DFT results

Au3TaSSe3 (space group R3m) / HSE06 / ΔH_f -0.42 eV/atom
InAlPSb (space group R3m), -1.2% biaxial strain in the (0001) plane / PET-MAD-S 1.6 (machine-learned potential) / strain energy 2.548 meV/atom / mean in-plane stress (negative in compression) -1.281 GPa
Ag2In2Te3Se (space group C2) / r2SCAN / average electron effective mass 0.06 mₑ
NaBeAs (space group P4/nmm) / r2SCAN+D3(BJ)-ATM / static k value 12.2
B2Al4Sb5As (space group P3m1) / PET-OMAD-S (machine-learned potential) / atomic volume 24.1 Å³/atom
Ag2Zn3 (space group R-3m) / PET-MAD-S 1.6 (machine-learned potential) / elastic modulus C11 154.0 GPa / elastic modulus C12 69.82 GPa / elastic modulus C13 50.61 GPa / elastic modulus C33 174.2 GPa / elastic modulus C44 17.60 GPa
BaSrBiTaO6 (space group Cm) / LC-ωPBE+SOC / theoretical E_gap 8.04 eV
WSe3 (space group Im-3), -2% biaxial strain in the (001) plane / r2SCAN / lowest zone-centre optic mode frequency (negative when imaginary) 78.00 cm⁻¹
W8Al3C (space group P422) / MACE-MPA-0 (machine-learned potential) / θ_D from the mean sound velocity 344.5 K
TiIr2Al (space group I4/mmm) / PBEsol / θ_D from the mean sound velocity 421.6 K
PdAl3 (space group P2_1/m) / r2SCAN / ρ 5.067 g/cm3 / mean nearest-neighbour (NN) spacing 2.635 angstrom / unit-cell edge length a 5.332 angstrom / b lattice parameter 2.940 angstrom / lattice parameter c 8.109 angstrom / interaxial angle β in the conventional cell 105.0 °; vs measured: PdAl3 (phase not stated): density 4.583 g/cm³ (X-ray)
V4Rh (space group I4/m), on the lattice of Ta4Rh / SevenNet-l3i5 (machine-learned potential) (remark: doubtful: it relaxed to a cell whose proportions differ from the given one's by over 8%; without LO-TO splitting) / highest phonon wavenumber at q = 0 (without LO–TO splitting) 175 cm⁻¹
MgAl2Se2S2 (space group P2) / r2SCAN / average electron effective mass 0.29 mₑ
Ca2LaSc (space group P4mm) / PET-OMat-S (machine-learned potential) / ΔH_f 0.09 eV/atom
SiGe (space group P6_3mc) / LDA / theoretical E_gap 0.48 eV; vs measured: Si0.5Ge0.5 (alloy, amorphous): optical gap 1.45 eV (film, hydrogenated a-Si,Ge:H, about 50 at.% Ge, glow discharge, Tauc plot)
TiSiO4 (space group Pnc2) / r2SCAN+D3(BJ)-ATM / ΔH_f -3.07 eV/atom